Simulation summary

Formula & Case & Theory & Remark & Result \\
\hline
indium monoantimonide & Mo interstitial & HSE06 & this charge state isn't settled & distance between Mo and its nearest neighbor Sb in the +1 charge state 2.87 Å \\
tellurantimony (diantimony tritelluride) & Mo interstitial & r²SCAN+rVV10 & - & distance between Mo and its nearest neighbor Sb in the +2 charge state 2.77 Å; distance between Mo and its nearest neighbor Te in the 0 charge state 2.49 Å \\